First-principles data

HSE06 on r²SCAN+rVV10 geometries run on (0001) slab in vacuum with 2 cation layers cleaved from bulk wurtzite AlN (space group P6_3mc), 2×2 cell, with 3 × (OH⁻ added on the positive face and H⁺ added on the negative face) per 33 Å² cell (remark: not checked against measurements; it may have no barrier to the lower form; sensitive to the arrangement of H; only metastable; the k-mesh can miss a band edge) finished: ionization potential of the positively poled surface = 6.97 eV, IP (P⁻ surface) = 4.75 eV, electron affinity (positive polarization face) = 3.08 eV, electron affinity (EA) on the face with negative polarisation charge = 0.86 eV, calculated energy band gap (counting any surface states) = 3.89 eV
r²SCAN+rVV10//rev-vdW-DF2 run on the reaction Si2H6* → 2 SiH3* on Si-terminated NbSi2(10-12) precovered with 7.8 CH3O per nm², 1.53 nm² cell (remark: the same calculation in rev-vdW-DF2 missed its lab check on clean surfaces' barriers; the surface itself rearranges; the layer rearranges into a higher form than its reference, and a lower one may exist; the barrier may be too low, as DFT didn't follow the whole path) finished: reverse barrier referenced to the products adsorbed separately = 2.85 eV
r²SCAN with half a core hole run on amorphous indium gallium oxide with an atomic In:Ga ratio of 2:1, O atom (neighbours Ga at 1.83 Å (which has 5 O), In at 2.03 Å (5 O), In at 2.14 Å (5 O)), defect-free, quenched sample 4, 1 eV broadening, energy scale calibrated to ZnO's measured peak (remark: not checked against measurements; a learned potential made the glass) finished: oxygen K-edge photoabsorption cross section at peak 1 of 4 = 0.71 Mb, peak absorption cross section at the oxygen K edge (2nd peak out of 4) = 1.13 Mb, absolute height of the 3rd of 4 oxygen K-edge absorption peaks = 0.96 Mb, cross section at the 4th of 4 maxima in the O K-edge XANES = 0.40 Mb
DFT-HSE06 run on alpha-quartz silicon(IV) oxide, S-for-O substitution next to an As-for-Si substitution, charge 0, spin 1/2, about C1 symmetry, nucleus: O with 1 Si at 1.63 Å and 1 As at 1.75 Å, 3.2 Å from the atom with the most spin finished: N_p↑ − N_p↓ in the atom's PAW sphere = 0.018 electrons
DFT-r2SCAN run on indium monophosphide (space group P6_3mc), wurtzite structure, in tension along [10-10], other stresses relaxed finished: deformation energy ΔE at 15% strain in tension = 147.2 meV/atom, deformation energy ΔE at 17.5% strain in tension = 191.8 meV/atom, deformation energy ΔE at 18.4% strain in tension = 207.3 meV/atom, deformation energy ΔE at 20% strain in tension = 237.3 meV/atom, deformation energy ΔE at 22.5% strain in tension = 279.8 meV/atom
HSE06 ΔSCF on r²SCAN+rVV10 geometries run on hydroxylated wurtzite ZnO(0001) (5.6 bridging OH/nm²), Cl atom (in Cl4Ta; bonded to Ta; Cl-Ta 2.33 Å; one of 2 alike) of reacted TaCl5 (split into Cl4Ta (on O and Zn) and Cl (on Zn)), coverage 0.92 per nm² (remark: not checked against measurements; the slab has an unscreened polarization field; other products may be lower) finished: Cl 2p3/2 core-level shift vs. the mean of the 5 Cl atoms bonded to Ta in gas-phase TaCl5 = -4.10 eV
DFT-HSE06 run on C_O defect near the interface between amorphous SiO2 and the amorphous InGaZnO4 beneath it, 6.4 Å into the amorphous InGaZnO4 from interface 2 (remark: one site in one model; the glass itself may hold the carrier; includes a wider rearrangement of the stack; an unsure charge correction; its depth differs with its charge; this method missed its lab check) finished: (+6/+4) charge transition level above the a-InGaZnO4 VBM = 2.41 eV
DFT-r2SCAN run on zircon (ZrSiO4), F-for-O substitution, net spin 0 μB at charge +1 and 1 μB at charge 0 (remark: one charge is never the lowest (negative U); such values missed their lab check) finished: relaxation energy in charge state +1, from the equilibrium geometry of charge state 0 = 0.72 eV, Huang–Rhys factor on the q = +1 potential energy surface, starting from the q = 0 structure = 13, effective harmonic phonon energy of the q = +1 potential energy curve in the +1/0 configuration coordinate diagram = 45 meV, effective harmonic phonon energy of the q = 0 potential energy curve in the +1/0 configuration coordinate diagram = 31 meV, PL band width W(0 K) for hole capture by the 0 state = 0.54 eV